Simulation summary

At the DFT-HSE06 level, Ni on Si's site in diamond cubic Si (Fd-3m) (charge -2, spin 1, about C3v symmetry, nucleus: Si with 1 Ni at 2.26 Å and 3 Si at 2.33 to 2.34 Å, 2.26 Å from the atom with the most spin) shows a local spin population from Voronoi analysis of 0.012 electrons, an atomic s spin population ρ<sub>s</sub> (PAW sphere) of -0.004 electrons, a PAW-sphere p spin population of the atom of -0.008 electrons and a d-orbital spin population in the atom's PAW sphere of 0.008 electrons.
According to r²SCAN on HSE06 geometries, the vacancy-H pair (Va<sub>Si</sub>–H<sub>i</sub>) in 4H-SiC (P6<sub>3</sub>mc) (4H polytype, charge 0, spin 3/2, on the hexagonal site of Si, about C3v symmetry, nucleus: C with 1 H at 1.11 Å and 3 Si at 1.87 Å, 3.34 Å from the atom with the most spin) (remark: a state with opposed spins is lower; not HSE06's ground state) has a local spin population from Voronoi analysis of 0.045 electrons.